Simulation summary

compound, system, theory, remark, "q(EF = E_VBM), a-HfO2 [e]", "equilibrium defect charge in the n-type limit, EF = EC of amorphous HfO2 [e]"
missing O atom near the interface of amorphous HfO2 with amorphous SiO2, 0.8 Å into the a-SiO2 from interface 1, r²SCAN, one site in one model; shallow levels aren't counted; a nearby site is lower; a lower state of another sort isn't counted, 2, 0.00